crystal & symmetry & case & functional & result \\
\hline
HfNb$_3$CN$_2$ & Imm2, No. 44 & - & MACE-MPA-0 (machine-learned potential) & volume 12.5 Å^3/atom \\
MoCu3Al2 & P4/mmm & - & PET-OMat-S (machine-learned potential) & elastic constant C$_{44}$ 104.6 GPa; ν (Hill average) 0.359; longitudinal wave velocity of the polycrystalline aggregate 5.394 km s⁻¹; speed of sound (shear waves, polycrystal) 2.528 km s⁻¹; Debye temperature from elastic constants 357.8 K \\
RhPtAl$_2$ & I4/mmm, No. 139 & - & DFT-r2SCAN & calculated electronic band gap 0.00 eV \\
mercuric cyanamide (HgCN$_2$) & R$\bar{3}$m, No. 166 & - & DFT (LDA) & lowest ω$_{opt}$(Γ) (< 0 if imaginary) 143.1 1/cm \\
Ba$_3$CaTe$_4$ & Cmmm, No. 65 & (001)-plane biaxial strain: +1% & DFT-r2SCAN & volume 41.7 Å^3/atom \\
Rb$_2$MgGeTe$_4$ & I$\bar{4}$2m, No. 121 & (100)-plane biaxial strain: +1.6% & GLLB-SC & calculated E$_g$ (direct) 1.891 eV \\
Ti2MoAu & P4/mmm & - & DFT-HSE06 & heat of formation -0.35 eV/atom \\
solid hydrogen peroxide (HO) & P4$_1$2$_1$2, No. 92 & (110)-plane biaxial strain: +2.4% & rVV10 & strain energy per atom 1.263 meV/atom; mean biaxial stress (tension positive) 1.028 GPa \\